Computed values

According to hybrid DFT (HSE06), La substituting for Sc in Sc2IrNi3 [R-3m] (1 in 8) has a substitution energy E_sub of 0.79 eV.